Simulation summary

- reaction (Cp)* → cyclo[CCHCHCHCH]* + H* on Rh(111) precovered with 3.0 I per nm², in-plane cell area 1.01 nm²: optB88-vdW//rev-vdW-DF2 (remark: not checked against measurements) energy of reaction with all species adsorbed separately 0.77 eV
- Al(N(CH3)2)Br2* → AlBr2* + N(CH3)2* on the Al-terminated γ-TiAl(110) surface: rev-vdW-DF2 (remark: this method puts whole depositions too far uphill) energy of reaction with all species adsorbed separately 0.31 eV
- amorphous Si44O66 (SiOₓ, x = 1.5), reaction Si-O + H2O → Si-OH + H-O of one molecule with one Si-O bond, a single typical 1.6 Å bond between the attacked Si (bound to 4 O) and the leaving O (bound to 2 Si, bond angle 156°): r²SCAN on r²SCAN+rVV10 geometries (remark: the same calculation in r2SCAN+rVV10 missed its lab check on reaction energies; the glass is a bond-switching model; the attacked bond doesn't fully break) product-state energy with the free molecule plus empty glass as the zero of energy (negative = more stable) 0.56 eV
- amorphous SiO2 surface bearing 4.1 OH groups per nm², reaction [C5H9O2]* + Hf(NMe2)4 → NMe2* + [C5H9O2]Hf(NMe2)3 (Hf(NMe2)4 = tetrakis(dimethylamido)hafnium) at a full inhibitor layer of pivalic acid (bound by tBuCOOH + OH* → C5H9O2* + H2O; 2.8 per nm²), A = 1.45 nm² per cell: ωB97M-V//r²SCAN+rVV10 (remark: not checked against measurements; one patch of a glass that a learned potential made; the slab has a lower form) reaction energy to the adsorbed products, relative to the separated reactants -1.72 eV, ΔE, separated reactants → separated products -0.20 eV
- SiClI2(ads) → SiClI(ads) + I(ads) on Si-terminated TaSi2(10-12): RPBE//rev-vdW-DF2 (remark: not checked against measurements; the surface itself rearranges) energy of reaction with all species adsorbed separately -0.18 eV
- the reaction SiHCl2* → SiHCl* + Cl* on Si-terminated tetragonal MoSi2(112): rev-vdW-DF2 (remark: not checked against measurements) energy of reaction with all species adsorbed separately -0.37 eV
- W(110) with a terrace Cl coverage of 3.5 nm⁻², etch step *WCl3 + *Cl → WCl4(g) (the W is an adatom, and takes Cl from the terrace), surface area of 1.13 nm² per cell: RPBE//r²SCAN+rVV10 (remark: not checked against measurements; the open-shell product is less sure) net reaction energy after product desorption 3.91 eV
- NH2/NH-terminated amorphous Si3N4 (4.3 NH2/nm², 4.3 NH/nm²), reaction Co(CO)3(NO) → Co(CO)2(NO)* + CO, A = 1.16 nm² per cell: r²SCAN+rVV10 (remark: not checked against measurements; its edge-sharing tetrahedra may be unusually reactive; one patch of a glass that a learned potential made; the slab has a lower form) reaction energy to the adsorbed products, relative to the separated reactants 0.06 eV, ΔE, separated reactants → separated products 0.29 eV, desorption energy of the gaseous by-product 0.23 eV